Bi2Se3, ultrathin sheet, both in-plane lattice constants changed by +1%
functional: PET-MAD-S 1.6 (machine-learned potential)
lowest optical phonon at the zone centre (negative if imaginary): 33.96 cm⁻¹

CsSrF3 (Pm-3m)
functional: PET-OMat-S+D3(BJ) (machine-learned potential)
lowest optical phonon at the zone centre (negative if imaginary): 43.63 cm⁻¹

AlBNAs (R3m, #160), at the lattice parameters of AlBNP
functional: GGA-PBEsol
lowest optical phonon at the zone centre (negative if imaginary): 142.0 cm⁻¹

LaH3 (Fm-3m, #225), uniaxial strain ε = -0.5% along [110]
functional: revPBE
lowest optical phonon at the zone centre (negative if imaginary): 274.0 cm⁻¹

ordered Sc0.6In0.4N (I4/mmm, #139)
functional: GGA-PBE
lowest optical phonon at the zone centre (negative if imaginary): 102.8 cm⁻¹

ordered W0.5Mo0.5Se2, ultrathin sheet, +1.5% in-plane uniaxial strain perpendicular to the shortest lattice vector
functional: GGA-PBEsol
lowest optical phonon at the zone centre (negative if imaginary): 99.96 cm⁻¹

AgAl (P-6m2), +2.4% biaxial strain in the (0001) plane
functional: PET-MAD-S 1.6 (machine-learned potential)
lowest optical phonon at the zone centre (negative if imaginary): 128.1 cm⁻¹

HgPt3 (Pm-3m, #221), +1.6% equibiaxial strain in (111), other strain components zero
functional: DFT-LDA
lowest optical phonon at the zone centre (negative if imaginary): 93.79 cm⁻¹

Zr2CO (P63/mmc, #194)
functional: SevenNet-0 (machine-learned potential)
lowest optical phonon at the zone centre (negative if imaginary): 51.40 cm⁻¹

ordered Mg0.5Cd0.5Se0.25Te0.75 (Fmm2, #42), (001) in-plane biaxial strain of +1.6%
functional: GGA-PBEsol
lowest optical phonon at the zone centre (negative if imaginary): 43.88 cm⁻¹

CdPbP2 (P-4m2), at 2 GPa
functional: GGA-PBEsol
lowest optical phonon at the zone centre (negative if imaginary): 43.21 cm⁻¹

ordered YSc0.5In0.5N2 (C2/m, #12), uniaxial ε_[001] = +2.4%, ε⊥ = 0
functional: GGA-PBEsol
lowest optical phonon at the zone centre (negative if imaginary): 107.3 cm⁻¹
mean electronic relative permittivity: 9.586

hexagonal WN (P-6m2, #187), uniaxial strain ε = -0.5% along [1-100]
functional: GGA-PBEsol
lowest optical phonon at the zone centre (negative if imaginary): 481.0 cm⁻¹

Be2RbBO3F2 (R32, #155)
functional: GGA-PBEsol
lowest optical phonon at the zone centre (negative if imaginary): 72.92 cm⁻¹
mean electronic relative permittivity: 2.250
long-wavelength refractive index (mean over directions): 1.500
birefringence (extraordinary less ordinary index): -0.081
measured: size of the birefringence 0.0751 (single crystal, at 546 nm)

Ni3Co4W (P-4m2, #115)
functional: PET-OMat-S (machine-learned potential)
lowest optical phonon at the zone centre (negative if imaginary): 132.5 cm⁻¹

C15 CaAl2 (Fd-3m), at 2 GPa
functional: GGA-PBEsol
lowest optical phonon at the zone centre (negative if imaginary): 189.2 cm⁻¹

PbCa2Cl6 (P-3m1, #164)
functional: GGA-PBE
lowest optical phonon at the zone centre (negative if imaginary): 45.60 cm⁻¹

ordered In0.25Sc0.25Al0.5N (Pm, #6)
functional: PET-MAD-S 1.6 (machine-learned potential)
lowest optical phonon at the zone centre (negative if imaginary): 127.9 cm⁻¹

Cd4SnS3Te2 (I4mm)
functional: PET-OMat-S (machine-learned potential)
lowest optical phonon at the zone centre (negative if imaginary): -97.97 cm⁻¹

ordered CdSnS1.5Se0.5 (Pm, #6)
functional: MACE-MPA-0 (machine-learned potential)
lowest optical phonon at the zone centre (negative if imaginary): 45.72 cm⁻¹

WC-type NbN (P-6m2)
functional: GGA-PBE
lowest optical phonon at the zone centre (negative if imaginary): 500.8 cm⁻¹

MgRbF3 (Pm-3m, #221), at the lattice parameters of CsMgF3
functional: GGA-PBEsol
lowest optical phonon at the zone centre (negative if imaginary): 119.0 cm⁻¹
mean electronic relative permittivity: 2.180
long-wavelength refractive index (mean over directions): 1.477
birefringence (extraordinary less ordinary index): 0.000

GaN, +4.5% shear deformation between [1-100] and [0001]
functional: Stillinger-Weber (force field)
lowest optical phonon at the zone centre (negative if imaginary): 171.2 cm⁻¹

Ga2InAs2Sb (I-4m2, #119), +2.4% shear deformation between [110] and [001]
functional: GGA-PBEsol
lowest optical phonon at the zone centre (negative if imaginary): 52.69 cm⁻¹

CuCoTi2 (P4/mmm, #123)
functional: PET-OMat-S (machine-learned potential)
lowest optical phonon at the zone centre (negative if imaginary): -49.36 cm⁻¹

NbOTe (Cmmm, #65)
functional: SevenNet-0 (machine-learned potential)
lowest optical phonon at the zone centre (negative if imaginary): -144.5 cm⁻¹

Ni2LaSi2 (I4/mmm, #139)
functional: PET-MAD-S 1.6 (machine-learned potential)
lowest optical phonon at the zone centre (negative if imaginary): 132.2 cm⁻¹

BAlN2 (P-4m2, #115)
functional: GGA-PBE
lowest optical phonon at the zone centre (negative if imaginary): 425.0 cm⁻¹
mean electronic relative permittivity: 4.833
long-wavelength refractive index (mean over directions): 2.199
birefringence (extraordinary less ordinary index): 0.007

1T-NbSe2, -1.5% equibiaxial strain in (0001), other strain components zero
functional: GFN1-xTB (tight binding)
lowest optical phonon at the zone centre (negative if imaginary): 113.4 cm⁻¹

MoTiN2 (P4/mmm, #123)
functional: PET-OMAD-S (machine-learned potential)
lowest optical phonon at the zone centre (negative if imaginary): -266.0 cm⁻¹

HfNBr (R-3m, #166), at the lattice parameters of HfNCl
functional: MACE-MPA-0+D3(BJ) (machine-learned potential)
lowest optical phonon at the zone centre (negative if imaginary): 93.13 cm⁻¹

ordered In0.5Ga0.5P0.5As0.5 (R3m, #160), (0001) in-plane biaxial strain of -1.5%
functional: GFN1-xTB (tight binding)
lowest optical phonon at the zone centre (negative if imaginary): 31.68 cm⁻¹